Simulation summary

formula	space group	method	result
In4SnS4	Pa-3	r2SCAN + SOC	depth of the split-off band below the valence-band maximum 0.18 eV; SOC-induced valence-band spin splitting 0.00 meV; linear-in-k valence-band spin-splitting parameter 0.00 eV Å; energy separation of the spin-split conduction bands 0.00 meV; coefficient α of the linear-in-k spin splitting in the conduction band 0.00 eV Å
CaKNaSn	F-43m	r2SCAN + SOC	depth of the split-off band below the valence-band maximum 0.31 eV; SOC-induced valence-band spin splitting 0.00 meV; energy separation of the spin-split conduction bands 0.00 meV
β-Cu2HgI4	I-42m	r2SCAN + SOC	depth of the split-off band below the valence-band maximum 0.43 eV; SOC-induced valence-band spin splitting 3 meV; energy separation of the spin-split conduction bands 6 meV; coefficient α of the linear-in-k spin splitting in the conduction band 0.27 eV Å
As2BaLi4	R-3m	r2SCAN + SOC	depth of the split-off band below the valence-band maximum 0.27 eV; SOC-induced valence-band spin splitting 0.00 meV; linear-in-k valence-band spin-splitting parameter 0.00 eV Å; energy separation of the spin-split conduction bands 0.00 meV; coefficient α of the linear-in-k spin splitting in the conduction band 0.00 eV Å
chalcopyrite ZnSnP2	I-42d	r2SCAN + SOC	depth of the split-off band below the valence-band maximum 0.077 eV; SOC-induced valence-band spin splitting 0.00 meV; energy separation of the spin-split conduction bands 0.00 meV
LiCu2AsSe4	I-42m	r2SCAN + SOC	depth of the split-off band below the valence-band maximum 0.15 eV; SOC-induced valence-band spin splitting 0.00 meV; linear-in-k valence-band spin-splitting parameter 0.18 eV Å; energy separation of the spin-split conduction bands 0.00 meV; coefficient α of the linear-in-k spin splitting in the conduction band 0.23 eV Å
AsMgPSn	Cc	r2SCAN + SOC	depth of the split-off band below the valence-band maximum 0.19 eV; SOC-induced valence-band spin splitting 0.00 meV; linear-in-k valence-band spin-splitting parameter 0.19 eV Å; energy separation of the spin-split conduction bands 0.00 meV; coefficient α of the linear-in-k spin splitting in the conduction band 0.18 eV Å
chalcopyrite As2BeSi	I-42d	r2SCAN + SOC	depth of the split-off band below the valence-band maximum 0.29 eV; SOC-induced valence-band spin splitting 0.00 meV; energy separation of the spin-split conduction bands 11 meV
Br5Ca5Ga	C2/m	r2SCAN + SOC	depth of the split-off band below the valence-band maximum 0.069 eV; SOC-induced valence-band spin splitting 0.00 meV; linear-in-k valence-band spin-splitting parameter 0.00 eV Å; energy separation of the spin-split conduction bands 0.00 meV; coefficient α of the linear-in-k spin splitting in the conduction band 0.00 eV Å
SrLa2Se4	I-42d	r2SCAN + SOC	depth of the split-off band below the valence-band maximum 0.43 eV; SOC-induced valence-band spin splitting 0.00 meV; energy separation of the spin-split conduction bands 0.00 meV; coefficient α of the linear-in-k spin splitting in the conduction band 0.06 eV Å